{"formula": "orthorhombic HfGeS3", "sg": "Pnma, no. 62", "xc": "r2SCAN+rVV10", "volume [Å³ per atom]": 23.0}
{"formula": "orthorhombic Mo3W2Si3", "sg": "Ibam, no. 72", "xc": "r2SCAN", "net magnetic moment [μB per atom]": 0.00}
{"formula": "SrAg2", "sg": "Imma", "xc": "r2SCAN", "phonon-limited resistivity at 300 K along the best direction in r2SCAN, with any correction for spin-orbit coupling [μΩ cm]": 8.12}
{"formula": "CaFe2O4-type Y2SrO4", "xc": "r2SCAN with independent particles and HSE06's gap, at long wavelengths", "long-wave birefringence by independent particles": 0.034, "long-wave refractive index by independent particles": 1.91}
{"formula": "Gd2AsO5", "sg": "P-1", "case": "temperature: 300", "xc": "Boltzmann equation in the hybrid HSE06", "mean width of the phonons, as a share of their frequency, at 300 K by the Boltzmann equation in HSE06 [%]": 2.82, "share of the lattice thermal conductivity that is tunnelling between modes at 300 K by the Boltzmann equation in HSE06 [%]": 21.83}
{"formula": "orthorhombic NiSc2P", "sg": "Amm2, no. 38", "xc": "phonons alone in r2SCAN, at 300 K", "mean free path of electrons at 300 K [nm]": 4.68, "phonon-limited resistivity at 300 K in r2SCAN, with any correction for spin-orbit coupling [μΩ cm]": 47.69}
{"formula": "TiW7", "sg": "Im-3m", "xc": "r2SCAN", "volume [Å³ per atom]": 15.8}
{"formula": "orthorhombic AlLaBaO4", "sg": "P212121, no. 19", "xc": "r2SCAN, at 300 K with vibrations", "volume at 300 K with vibrations by r2SCAN [Å³ per atom]": 15.14}
{"formula": "tetragonal PbGa2MgAs4", "sg": "I-42m, no. 121", "case": "(1 1 4) surface", "xc": "r2SCAN+rVV10", "remark": "may be polar", "surface energy [J/m²]": 0.79}
{"formula": "Bi2O2BrCl", "sg": "P4mm", "xc": "r2SCAN+D4", "shear modulus [GPa]": 29, "Young's modulus [GPa]": 71}
{"formula": "monoclinic Ge2SbTe4", "sg": "C2/m, no. 12", "xc": "r2SCAN+rVV10, for the best-conducting or the mean polarisation", "remark": "above a zero of ε1 at 0.62 eV that is too damped to count", "energy of the lowest plasmon for the best-conducting or the mean polarisation [eV]": 16.40}
{"formula": "Ag4TeSe5", "sg": "Pm", "xc": "r2SCAN+rVV10", "shear modulus [GPa]": 11, "Young's modulus [GPa]": 31}